Calculated properties

IrCuAl2 (space group P4/mmm, No. 123), Zn on the Al site (ZnAl), Zn doping level: 12.5% / r2SCAN / D(E) averaged from about 0.4 eV below to about 0.4 eV above E_F: 0.248 states/eV per atom
MnP-type nickel monosilicide (space group Pnma, No. 62), Al on the Si site (AlSi), 1 out of 16 / RPBE / D(E) averaged from about 0.4 eV below to about 0.4 eV above E_F: 0.290 states/eV per atom